Calculated properties

We ran r2SCAN+U on AgV(SO₄)₂ in C2/m and found that its shear modulus G is 16 GPa and its E is 43 GPa.